Calculated properties

Ba3STe2 (P-3m1); HSE06; computed Eg: 2.35 eV
TaW4Ru (P-3m1); r2SCAN; computed Eg: 0.00 eV